Al1 Cr1 Ir2 (P4/mmm)
functional: r2SCAN meta-GGA
N(E$_F$): 0.32 per eV per atom

Sr3Ga4Al2 (C2/m)
functional: r2SCAN meta-GGA
N(E$_F$): 0.36 per eV per atom

Al4 Ca2 Cu1 Pt1 (Amm2)
functional: r2SCAN meta-GGA
N(E$_F$): 0.39 per eV per atom

Bi2 In5 Sn4 (C2/m)
functional: r2SCAN meta-GGA
N(E$_F$): 0.45 per eV per atom

Ag2 Au1 In1 Mg2 Sc2 (P$\bar{4}$m2)
functional: r2SCAN meta-GGA
N(E$_F$): 0.47 per eV per atom

Al1 Cu3 Ge4 Sr2 (P$\bar{4}$m2)
functional: r2SCAN meta-GGA
N(E$_F$): 0.30 per eV per atom

CuV2(PO4)3 (C2)
functional: r²SCAN+U
N(E$_F$): 0.23 per eV per atom

Ca5 Mg1 Ni4 (C2/m)
functional: r2SCAN meta-GGA
N(E$_F$): 0.68 per eV per atom

Y6Rh2Sn (Immm)
functional: r2SCAN meta-GGA
N(E$_F$): 0.66 per eV per atom

Ir3 Mn1 Ru1 (C2/m)
functional: r2SCAN meta-GGA
N(E$_F$): 0.84 per eV per atom

Al1 Pt2 Y2 (Immm)
functional: r2SCAN meta-GGA
N(E$_F$): 0.59 per eV per atom

In4 Rh3 (R$\bar{3}$m)
functional: r2SCAN meta-GGA
N(E$_F$): 0.47 per eV per atom

Al1 Fe3 Ni12 (P4/mmm)
functional: r2SCAN meta-GGA
N(E$_F$): 0.52 per eV per atom

C1 Fe1 Ga1 Mo1 (P$\bar{3}$m1)
functional: r2SCAN meta-GGA
N(E$_F$): 0.44 per eV per atom

As2 Ni8 P1 (C2/m)
functional: r2SCAN meta-GGA
N(E$_F$): 0.41 per eV per atom

Pd3 Rh1 Y4 (Pmm2)
functional: r2SCAN meta-GGA
N(E$_F$): 0.64 per eV per atom

La1 Sb1 Te1 (Pnma)
functional: r²SCAN+rVV10
N(E$_F$): 0.055 per eV per atom

V5Ru4Rh (P4/mmm)
functional: r2SCAN meta-GGA
N(E$_F$): 0.96 per eV per atom

MnFeIr4Ga2 (P4/mmm)
functional: r2SCAN meta-GGA
N(E$_F$): 0.20 per eV per atom

Au2 V1 Zr5 (P$\bar{4}$m2)
functional: r2SCAN meta-GGA
N(E$_F$): 0.57 per eV per atom

YNi3Si3 (I4/mmm)
functional: r2SCAN meta-GGA
N(E$_F$): 0.36 per eV per atom

Sr2PdAg3Ga4 (P-4m2)
functional: r2SCAN meta-GGA
N(E$_F$): 0.50 per eV per atom

Mg2 Sc3 Zr2 (Cmmm)
functional: r2SCAN meta-GGA
N(E$_F$): 0.72 per eV per atom

Al1 Ti2 Zr1 (Cmcm)
functional: r2SCAN meta-GGA
N(E$_F$): 0.44 per eV per atom